Calculated properties

Calculations on neutral V_Se (site 2 of 6) in Hf3ZrSe6Te2 (Pm) (24 atoms per supercell) with GGA-PBE (remark: doubtful: the moment doesn't fit the electron count, so bands are partly filled on this k-mesh) yield a total spin magnetic moment of the cell of 1.117 Bohr magnetons and a maximum local spin moment of 0.383 Bohr magnetons. Calculations on S substituting for Cl in FeOCl (P2/c) (1 in 12) with r²SCAN+rVV10 yield a total spin magnetic moment of the cell of 0.925 Bohr magnetons and a maximum local spin moment of 3.714 Bohr magnetons.